Computed values

| Crystal | Space group | Case | Functional | Remark | Result |
|---|---|---|---|---|---|
| alpha′-AlH3 | - | neutral aluminum monovacancy (site 1 of 2), 72-atom cell, Al-rich | HSE06 | doubtful: it includes the strain energy of another functional's geometry | formation enthalpy 4.2 eV |
| Mg3ScZn8 | P3m1 | neutral Zn vacancy (site 1 of 4), 36-atom cell, from the pure elements | PET-OMat-S (machine-learned potential) | - | formation enthalpy 0.7 eV |
| Cd2Al7GeAs8S2 | Cm | far pair | LDA | doubtful: it includes the strain energy of another functional's geometry | pairwise interaction energy ΔE_int (positive = repulsive) -0.005 eV |
| monoclinic LuSbI6 | C2 | - | rVV10 | - | formation enthalpy -1.2 eV/atom |
| (100)-oriented orthorhombic MoB surface | - | 6.3 Å film | PET-OMat-S (machine-learned potential) | - | γ_surf 3.4 J/m2 |
| (001)-oriented monoclinic CsVSe2 surface | C2/c | 5.3 Å film | LDA | doubtful: it includes the strain energy of another functional's geometry | γ_surf 0.6 J/m2 |
| (11-20)-oriented trigonal La2LuScO6 surface | P3m1 | 3.7 Å film | sX-LDA | - | IP 5.1 eV |
| (11-20)-oriented trigonal ordered Ba0.5Ca0.5AuAs surface | P-3m1 | 8.9 Å film | GGA-PBEsol | - | γ_surf 0.8 J/m2 |
| Ba2Pt3Ga | Pmm2 | neutral Ba vacancy (next to 4 Ga and 8 Pt), 24-atom cell, from the pure elements | r²SCAN+SOC | doubtful: it includes the strain energy of another functional's geometry | formation enthalpy 3.8 eV |
| monoclinic ordered Rb0.2Na0.8I | C2/m | neutral iodine monovacancy (next to 4 Na and 2 Rb), 30-atom cell, from the pure elements | LDA | doubtful: it includes the strain energy of another functional's geometry | formation enthalpy 4.1 eV |
| tetragonal BeCuAgCl4 | I-4 | - | GGA-PBEsol | - | cell volume per atom 22 Å³/atom |
| orthorhombic ordered ScOCl0.5Br0.5 | Pmm2 | - | SevenNet-0+D3(BJ) (machine-learned potential) | without LO-TO splitting | ω_max(Γ) 542 1/cm |
| (001)-oriented orthorhombic NaCdAs surface | Pnma | 8.0 Å film | r²SCAN | - | γ_surf 0.5 J/m2 |
| rhombohedral ordered In0.5Al2.5N2As | R3 | neutral arsenic monovacancy (next to 4 Al), 48-atom cell, from the pure elements | rev-vdW-DF2 | doubtful: it includes the strain energy of another functional's geometry | formation enthalpy 2.4 eV |
| hexagonal Zr5FeSb3 | P63/mcm | tin substituting for antimony, 1 in 12 | PBEsol+DMFT | - | maximum long-time d-shell magnetic moment in the paramagnetic phase 1.306 μ_B; largest instantaneous d-shell magnetic moment 2.076 μ_B |
| monoclinic CrPd3Au2 | P2/m | platinum substituting for palladium (next to 6 Au, 2 Cr and 4 Pd), 1 in 12 | r²SCAN | - | density of states N(E) averaged over approximately E_F ± 0.4 eV 0.804 states/eV per atom; total magnetic moment per cell 0.000 μ_B; maximum atom-resolved spin moment 3.654 μ_B |